First-principles data

PBEsol predicts that Ba<sub>2</sub>InSn in Cm (remark: doubtful: it relaxed to a cell whose proportions differ from the given one's by over 8%) has a volume per atom of 44.4 Å³/atom.